First-principles data

Compound  Space group  Case  Theory  Remark  Surface energy [J/m2]
AgAuSb(110) surface  F-43m  18.2 Å thick  optB88-vdW  doubtful: it includes the strain energy of another functional's geometry  0.7